DFT results

1. TiZn8Cu16Si7Te16S16 in P2: r²SCANh theoretical Eg (with SOC) 1.39 eV, theoretical density 5.12 g/cm^3, E_compound − E_competing phases 56 meV atom⁻¹